Calculated properties

Within r2SCAN ΔSCF on r2SCAN+rVV10 geometries, a surface Ni atom (bonded to 5 Si, and to Al of the adsorbate; 0.1 Å below the adsorbate-free surface's top heavy atom) beside reacted AlMe3 (split into C2H6Al (on Ni and Si) and CH3 (on Si)) on pristine NiSi(010) in the Pnma setting with b as the smallest lattice parameter (surface coverage 0.89 nm⁻²) (remark: its lab check passed, but had no case like this; the thin slab distorts; the surface is metastable, as it has a lower form; other products may be lower) is found to have a core-level Ni 2p3/2 binding-energy shift (relative to the substrate's own line) of -0.59 eV, an initial-state part of the Ni 2p3/2 shift (relative to the substrate's own line) of -0.65 eV and a final-state (screening) part of the Ni 2p3/2 shift (relative to the substrate's own line) of 0.06 eV.